clean W(110), surface W atom (bonded to 10 W, and to F of the adsorbate; 0.1 Å above the adsorbate-free surface's top heavy atom; one of 3 alike) beside intact adsorbed SiF4, coverage 0.88 per nm² by r²SCAN ΔSCF on r²SCAN+rVV10 geometries (remark: its lab check passed, but had no case like this; partly dissociated, with a bond stretched by over 18%; at best metastable, as a reacted form is lower) → core-level W 4f7/2 binding energy (from the Fermi level, calibrated to one measured line) 31.52 eV, core-level W 4f7/2 binding-energy shift (relative to the substrate's own line) 0.12 eV, initial-state part of the W 4f7/2 shift (relative to the substrate's own line) 0.30 eV, final-state (screening) part of the W 4f7/2 shift (relative to the substrate's own line) -0.18 eV